Calculated properties

an extra N atom in amorphous Ta50Si20N30, in one cell, at the highest saddle of the easiest endless path, with nearby atoms Si 1.69, Ta 1.98, Ta 2.05 Å away, without zero-point energy by PBEsol on rescaled r2SCAN geometries (remark: not checked against measurements; exchange with the host's own atoms wasn't searched, and may be easier; for H in metallic glasses such barriers are mostly above the measured ones; a learned potential made the glass) -> Ea for permeation from N2(g) per atom 0.73 eV, activation barrier for diffusion 2.54 eV
an extra O atom in amorphous Ru50Ti50, in one cell, at the highest saddle of the easiest endless path, with nearby atoms Ti 2.01, Ti 2.05, Ru 2.08, Ti 2.13, Ru 2.31 Å away, without zero-point energy by r²SCAN (remark: not checked against measurements; for H in metallic glasses such barriers are mostly above the measured ones; a learned potential made the glass) -> permeation activation energy EP per atom relative to O2 gas in its triplet state -2.39 eV, activation barrier for diffusion 2.23 eV
an extra F atom in amorphous Ru72B28, in one cell, at the highest saddle of the easiest endless path, with nearby atoms Ru 2.06, Ru 2.08, Ru 2.08, Ru 2.14, Ru 2.60 Å away, without zero-point energy by PBEsol on rescaled r2SCAN geometries (remark: not checked against measurements; for H in metallic glasses such barriers are mostly above the measured ones; a learned potential made the glass) -> Ea for permeation from F2(g) per atom 1.77 eV
an extra S atom in amorphous MoN, mean over cells, without zero-point energy by PBEsol on rescaled r2SCAN geometries (remark: not checked against measurements; an unconverged hop may be higher; leaves out a cell with no converged saddle; for H in metallic glasses such barriers are mostly above the measured ones; a learned potential made the glass) -> permeation activation energy EP per atom relative to S2 gas in its triplet state 2.07 eV
an extra He atom in amorphous W2N, mean over cells, without zero-point energy by PBEsol on rescaled r2SCAN geometries (remark: not checked against measurements; leaves out a cell with no converged saddle; for H in metallic glasses such barriers are mostly above the measured ones; a learned potential made the glass) -> apparent activation energy of He permeation per atom, gas-phase reference 4.12 eV, activation barrier for diffusion 3.13 eV
an extra S atom in amorphous TiN, mean over cells, without zero-point energy by PBEsol on rescaled r2SCAN geometries (remark: not checked against measurements; an unconverged hop may be higher; one hop may have a higher saddle; for H in metallic glasses such barriers are mostly above the measured ones; a learned potential made the glass) -> permeation activation energy EP per atom relative to S2 gas in its triplet state 1.60 eV
additional Ar atom in a-Ru50Ta50, in one cell, at the highest saddle of the easiest endless path, with nearby atoms Ru 2.32, Ta 2.34, Ru 2.39, Ta 2.70 Å away, without zero-point energy by RPBE on rescaled r2SCAN geometries (remark: not checked against measurements; for H in metallic glasses such barriers are mostly above the measured ones; a learned potential made the glass) -> apparent activation energy of Ar permeation per atom, gas-phase reference 8.92 eV
additional O atom in a-Ni60Nb40, in one cell, at the highest saddle of the easiest endless path, with nearby atoms Ni 1.89, Nb 2.02, Nb 2.03, Ni 2.17, Nb 2.29, Nb 2.57 Å away, without zero-point energy by PBEsol on rescaled r2SCAN geometries (remark: not checked against measurements; an unconverged hop may be higher; for H in metallic glasses such barriers are mostly above the measured ones; a learned potential made the glass) -> permeation activation energy EP per atom relative to O2 gas in its triplet state -2.01 eV
additional C atom in a-W2C, one simulation cell, highest-energy saddle on the lowest-barrier system-spanning path, near neighbours W 1.91, 1.92, 2.10, 2.40 Å, without ZPE by RPBE on rescaled r2SCAN geometries (remark: not checked against measurements; exchange with the host's own atoms wasn't searched, and may be easier; for H in metallic glasses such barriers are mostly above the measured ones; a learned potential made the glass) -> activation energy of permeation per atom, from diamond 2.27 eV, activation barrier for diffusion 2.55 eV
additional F atom in a-Ta4N, average over simulation cells, zero-point energy not included by PBEsol on rescaled r2SCAN geometries (remark: not checked against measurements; for H in metallic glasses such barriers are mostly above the measured ones; a learned potential made the glass) -> Ea for permeation from F2(g) per atom -0.93 eV
additional C atom in a-Ru72B28, in one cell, at the highest saddle of the easiest endless path, with nearby atoms Ru 1.92, Ru 1.96, Ru 2.01, Ru 2.03, Ru 2.05 Å away, without zero-point energy by RPBE on rescaled r2SCAN geometries (remark: not checked against measurements; for H in metallic glasses such barriers are mostly above the measured ones; a learned potential made the glass) -> activation energy of permeation per atom, from diamond 1.87 eV
an extra B atom in amorphous Ru50Ta50, mean over cells, without zero-point energy by PBEsol on rescaled r2SCAN geometries (remark: not checked against measurements; one hop may have a higher saddle; an unconverged hop may be higher; a learned potential made the glass) -> effective permeation barrier per atom, relative to α-rhombohedral B 0.64 eV, activation barrier for diffusion 2.00 eV
an extra B atom in amorphous WSi2, in one cell, at the highest saddle of the easiest endless path, with nearby atoms Si 1.96, W 2.08, W 2.13, W 2.18 Å away, without zero-point energy by RPBE on rescaled r2SCAN geometries (remark: not checked against measurements; for H in metallic glasses such barriers are mostly above the measured ones; a learned potential made the glass) -> effective permeation barrier per atom, relative to α-rhombohedral B 1.94 eV
additional H atom in a-Cu60Zr40, single supercell, highest saddle of the minimax percolating path, d(Cu) = 1.62 Å, d(Zr) = 1.97, 1.98, 2.46 Å, ZPE-uncorrected by r²SCAN (remark: this method missed its lab check on diffusion barriers; for H in metallic glasses such barriers are mostly above the measured ones; a learned potential made the glass) -> Ea for permeation from H2(g) per atom -0.11 eV, activation barrier for diffusion 0.80 eV
additional B atom in a-Ta4N5, in one cell, at the highest saddle of the easiest endless path, with nearby atoms N 1.43, Ta 2.16, Ta 2.28, Ta 2.52, Ta 2.64 Å away, without zero-point energy by RPBE on rescaled r2SCAN geometries (remark: not checked against measurements; for H in metallic glasses such barriers are mostly above the measured ones; a learned potential made the glass) -> effective permeation barrier per atom, relative to α-rhombohedral B 2.36 eV, activation barrier for diffusion 2.93 eV
an extra He atom in amorphous WN, in one cell, at the highest saddle of the easiest endless path, with nearby atoms N 1.97, N 2.00, N 2.01, N 2.10, W 2.16, W 2.44, W 2.51, W 2.72 Å away, without zero-point energy by PBEsol on rescaled r2SCAN geometries (remark: not checked against measurements; for H in metallic glasses such barriers are mostly above the measured ones; a learned potential made the glass) -> apparent activation energy of He permeation per atom, gas-phase reference 2.75 eV, activation barrier for diffusion 2.23 eV